isolated neutral Ar–Ge atom pair, lowest state found, referenced to the free atoms
functional: scalar-relativistic MP2
remark: not checked against measurements
interaction energy ΔE_int at 0.9 Å: 148.5 eV
interaction energy ΔE_int at 1 Å: 100.1 eV
interaction energy ΔE_int at 1.1 Å: 67.53 eV
interaction energy ΔE_int at 1.2 Å: 45.32 eV
interaction energy ΔE_int at 1.3 Å: 30.34 eV
interaction energy ΔE_int at 1.4 Å: 20.35 eV

oxygen vacancy (V_O) in amorphous gallium zinc oxide with Ga:Zn = 1:5, 150-atom cell, configuration 4
functional: DD-PBE0 + transition-state theory with r2SCAN prefactors
remark: a learned potential made the glass; not checked against measurements
log₁₀(D / cm² s⁻¹) at 100 °C for E_F = E_CBM, including trapping at q = 0: -36.3
log₁₀(D / cm² s⁻¹) at 200 °C for E_F = E_CBM, including trapping at q = 0: -28.7
log₁₀(D / cm² s⁻¹) at 300 °C for E_F = E_CBM, including trapping at q = 0: -23.7
log₁₀(D / cm² s⁻¹) at 400 °C for E_F = E_CBM, including trapping at q = 0: -20.2

LaCl3 surface with (10-10) orientation, reaction La(NH3)* + 3 Cl* → La vacancy + LaCl3(NH3)(g) at a top La atom (originally bonded to 8 Cl), A = 1.96 nm² per surface cell
functional: HSE06-D3(BJ)//r2SCAN+rVV10
remark: not checked against measurements
E_des of the etch product: 5.05 eV

SnO2 (P42/mnm) with a substitutional hafnium concentration of 1.1×10²¹ cm⁻³ (4.17% of the tin positions), periodic dopants in charge state q = 0, undoped lattice parameters from r2SCAN, w/o SOC
functional: r²SCAN
remark: not checked against measurements
no. of free carriers per dopant (host conduction or valence band): 0.00

H interstitial in amorphous In-Zn-O (In:Zn = 5:1), averaged over O sites with 3 In + 1 Zn neighbours
functional: r²SCAN
remark: a learned potential made the glass; not checked against measurements
energy relative to the average O site, charge +1: 0.02 eV

β-trisilicon tetranitride in P63/m, silicon-site carbon complexed with silicon-site phosphorus, charge +1, Cs symmetry, local vibrational mode: the 3rd highest of 5
functional: RPBE at r2SCAN's lattice
vibrational frequency in the harmonic approximation: 1201 cm^-1

Ga2O3 with an amorphous structure, Ga atom (neighbours O at 1.86, 1.89, 1.93, 1.96 and 2.00 Å; nearest metal Ga at 2.86 Å; 3.91 Å from the defect) at interstitial H (charge +1; as a hydroxyl; nearest metals Ga at 2.2 Å, Ga at 2.3 Å, Ga at 2.6 Å, Ga at 2.9 Å and Ga at 2.9 Å)
functional: LAK on r2SCAN geometries
remark: such values missed their lab check; a learned potential made the glass; includes a lasting rearrangement of the glass
C_Q(⁷¹Ga): -20.8 MHz
asymmetry parameter of the nuclear quadrupole interaction: 0.76

BaGe3 in P63/mmc, structure optimized with r2SCAN
functional: LAK + Boltzmann transport with a constant relaxation time
remark: the same calculation in r2SCAN missed its lab check on Hall coefficients for a constant mean free path; so anisotropic that a polycrystal's value can lie far from the mean
normal Hall coefficient at 295 K (low field along a, negative for n-type conduction): -0.572 ×10⁻¹⁰ m³/C
low-field ordinary Hall coefficient R_H at 295 K for B ∥ c: -23.7 ×10⁻¹⁰ m³/C
orientationally averaged weak-field ordinary Hall coefficient at 295 K: -8.27 ×10⁻¹⁰ m³/C

amorphous indium gallium zinc oxide with an atomic ratio of In:Ga:Zn = 2:1:3, O atom (neighbours Zn at 2.01 Å (which has 4 O), In at 2.18 Å (4 O), In at 2.22 Å (5 O), In at 2.25 Å (6 O); 3.3 Å from the defect) at an O vacancy (charge +1; the missing O was bonded to 2 In and 2 Zn; nearest metals Zn at 2.0 Å, In at 2.1 Å, In at 2.4 Å, Zn at 2.8 Å and In at 3.4 Å)
functional: HSE06 on r2SCAN geometries
remark: not checked against measurements; a learned potential made the glass; it may ionize in a larger cell; this form is never the stable one in HSE06
¹⁷O isotropic hyperfine coupling constant: -125 MHz
principal value of A(¹⁷O) with the smallest magnitude: -114 MHz
intermediate-magnitude principal component of the oxygen-17 hyperfine interaction: -115 MHz
largest-magnitude ¹⁷O A-tensor principal component: -147 MHz

amorphous SiBCN with 8% H (modelled as Si28B24N54C8H10), one H2O molecule, at one cell's bottleneck, centred 1.7 Å from the nearest atom of the undisturbed glass, closest contact O to B 1.63 Å
functional: r2SCAN on r2SCAN+rVV10 geometries
remark: not checked against measurements; the glass is a bond-switching model; for the intact gas, which may also react with the glass; the gas only turns or shifts at the saddle
permeation energy barrier ΔE_perm (top of the easiest pathway through the glass, with the free gas as zero): 0.41 eV
bottleneck energy of the easiest diffusion path through the glass, relative to the most stable site: 1.42 eV

SiH on the Mo/Si-terminated (110) surface of tetragonal MoSi2
functional: rev-vdW-DF2
q_ads (Bader): -0.29 e
ΔΦ upon adsorption (1 adsorbate per 1.25 nm²): 0.03 eV
maximum harmonic vibrational wavenumber of the adsorbate: 2100 cm^-1

HfO2 (amorphous, 6.7 surface OH per nm²), F atom (in C2F3O2; bonded to C; one of 3 alike) of reacted CF3COOH (split into C2F3O2 (on Hf) and H (on O)), areal coverage of 0.84 per square nanometer
functional: PBEsol ΔSCF on r2SCAN+rVV10 geometries
remark: its lab check passed, but had no case like this; one small patch, and a learned potential made the glass; other products may be lower
F 1s core-level binding energy (CLBE, from the surface's pre-adsorption vacuum level, aligned to one measured peak): 693.08 eV

amorphous indium zinc oxide (1:5 In:Zn) with one O replaced by F, at an O site with original bond lengths of 2.02, 2.04 and 2.05 Å (Zn–O) and 2.30 Å (In–O)
functional: HISS
remark: a learned potential made the glass; not checked against measurements; one site in one model
reaction energy E_r for occupying the vacant O site from ½F2 (charge state going from 0 to +1, electron chemical potential at the CBM, negative if downhill): -4.87 eV
reaction energy E_r for occupying the vacant O site from ½F2 (charge state going from +2 to +1, electron chemical potential at the CBM, negative if downhill): -5.20 eV

loss of one H atom from adsorbed CH2C(O)CHC(O)CHO to the Cu(111) surface, leaving CH2C(O)CHC(O)CO* and H*
functional: optB88-vdW//rev-vdW-DF2
remark: the same calculation in rev-vdW-DF2 missed its lab check
activation energy from the adsorbed reactant: 0.97 eV

TiO2 in the rutile structure with Bi on 1 of the Ti sites and H on 1 of the interstitial sites in 8 formula units, most stable of the configurations tested, unstressed P1 structure, axes as in ideal rutile with a ≤ b
functional: LDA
remark: the same calculation in PBEsol on the r2SCAN+rVV10 structure missed its lab check
optical dielectric constant along the a axis: 6.80
relative permittivity at optical frequencies for E ∥ b: 6.96
cc component of the high-frequency dielectric tensor ε_∞: 7.98

isolated neutral Zn–Hf atom pair, lowest state found, referenced to the free atoms
functional: scalar-relativistic MP2
remark: not checked against measurements; lacks spin-orbit coupling, which matters here; less sure, as one determinant describes the pair poorly
interaction energy ΔE_int at 1.8 Å: 5.745 eV
interaction energy ΔE_int at 2 Å: 2.781 eV
interaction energy ΔE_int at 2.2 Å: 1.167 eV